DFT results

According to r2SCAN+U, FeCoCdF6 (No. 102) has an energy of formation of -2.44 eV/atom.